First-principles data

| formula | space group | system | theory | remark | rigid ΔW$_{sep}$ per Y atom (doped minus pure crystal) [eV] | ideal cleavage strength (rigid separation, estimated at the opening where the r2SCAN stress peaks) [GPa] | relative shift of the maximum traction from the pure-crystal value, estimated at the opening of maximum traction in r2SCAN [%] |
|---|---|---|---|---|---|---|---|
| Cu | Fm-3m | cleavage through a sheet of Y on Cu sites in the (100) plane, 3.92 Y per nm² or 1 per 4 primitive cells of the plane, neutral cell, cut between atomic planes 1.79 Å apart | r²SCAN+rVV10 on r²SCAN geometries | not checked against measurements | -0.82 | 20.8 | -17.7 |